According to DFT-r2SCAN, orthorhombic Sn₂F₃I(110) in Cmcm (8.1 Å film) (remark: doubtful: it includes the strain energy of another functional's geometry) has a surface energy σ of 0.14 J/m^2.

According to DFT-PBE, monoclinic W₂MoGeSi₅(010) in Cm (9.1 Å film) (remark: doubtful: it includes the strain energy of another functional's geometry) has a surface energy σ of 2.15 J/m^2.

According to SevenNet-l3i5 (machine-learned potential), the (111) surface of Co in Fm-3m (12.0 Å film) has a surface energy σ of 1.88 J/m^2. Measurements on Co (Fm-3m) find a mean surface energy of 1.95 J/m² (solid-vapour, near melting point).

According to LAK, the (110) surface of MgO in Fm-3m (13.5 Å film) (remark: doubtful: it includes the strain energy of another functional's geometry) has a surface energy σ of 2.43 J/m^2. In the lab, MgO (Fm-3m) shows a mean surface energy of 1 J/m² (298 K, in vacuum).

At the DFT-r2SCAN level, hexagonal Fe₃Sn(0001) in P6₃/mmc (4.3 Å film) (remark: doubtful: it includes the strain energy of another functional's geometry) shows a surface energy σ of 1.28 J/m^2.

At the DFT-r2SCAN level, monoclinic HfTiGeSi₃(100) in C2 (4.3 Å film) (remark: doubtful: it includes the strain energy of another functional's geometry) shows a surface energy σ of 1.47 J/m^2.

According to PET-OMat-S (machine-learned potential), the (10-10) surface of PdNi in R-3m (3.8 Å film) has a surface energy σ of 1.69 J/m^2.

At the AM05 level, the (001) surface of fcc Ir in Fm-3m (7.7 Å film) (remark: doubtful: it includes the strain energy of another functional's geometry) shows a surface energy σ of 3.33 J/m^2.

At the DFT-r2SCAN level, monoclinic ordered RuGe₀.₅Si₀.₅(001) in P2₁ (14.5 Å film) (remark: doubtful: it includes the strain energy of another functional's geometry) shows a surface energy σ of 2.32 J/m^2.

At the DFT (LDA) level, B20 CoSi(001) in P2₁3 (4.4 Å film) (remark: doubtful: it includes the strain energy of another functional's geometry) shows a surface energy σ of 2.31 J/m^2.

At the PET-OMat-S (machine-learned potential) level, orthorhombic BeCd₂SSe₂(010) in Imm2 (18.4 Å film) shows a surface energy σ of 0.31 J/m^2.

At the BLYP level, trigonal CoAl₂(112̄0) in P3̄m1 (4.1 Å film) shows a surface energy σ of 1.05 J/m^2.

At the DFT (LDA) level, the (11-20) surface of YAgF4 in R-3m (7.9 Å film) (remark: doubtful: it includes the strain energy of another functional's geometry) shows a surface energy σ of 0.72 J/m^2.

According to PET-OMat-S (machine-learned potential), trigonal AuPdSn₂(112̄0) in P3̄m1 (6.3 Å film) has a surface energy σ of 0.65 J/m^2.

At the PBE+D3(BJ) level, monoclinic CuP₂(001) in P2₁/c (3.5 Å film) (remark: doubtful: it includes the strain energy of another functional's geometry) shows a surface energy σ of 1.28 J/m^2.

According to DFT-PBE, rock salt GaN(001) (12.7 Å film) (remark: doubtful: it includes the strain energy of another functional's geometry) has a surface energy σ of 0.82 J/m^2.

According to DFT-r2SCAN, the (001) surface of ScAlO3 perovskite in Pnma (7.5 Å film) (remark: doubtful: it includes the strain energy of another functional's geometry) has a surface energy σ of 1.94 J/m^2.

According to PW91, orthorhombic HfGeO₄(100) in Cmmm (9.9 Å film) (remark: doubtful: it includes the strain energy of another functional's geometry) has a surface energy σ of 0.92 J/m^2.

At the DFT-PBE level, monoclinic Si₂COS(010) in Cc (6.2 Å film) (remark: doubtful: it includes the strain energy of another functional's geometry) shows a surface energy σ of -0.19 J/m^2.

According to PET-OMat-S (machine-learned potential), rhombohedral HfTiCo₂Sb₂(112̄0) in R3m (6.3 Å film) has a surface energy σ of 1.70 J/m^2.

According to DFT-PBE, orthorhombic W₂MoSi₆(001) in C222 (19.9 Å film) has a surface energy σ of 1.97 J/m^2.

At the DFT-PBE level, monoclinic AuBiTe₄(100) in P2/m (5.9 Å film) (remark: doubtful: it includes the strain energy of another functional's geometry) shows a surface energy σ of 0.29 J/m^2.

According to DFT-PBEsol, the (11-20) surface of WMo3N4 in P-6m2 (5.7 Å film) has a surface energy σ of 2.67 J/m^2.

At the DFT-PBE level, orthorhombic PtCuAl(010) in Ima2 (6.5 Å film) shows a surface energy σ of 1.16 J/m^2.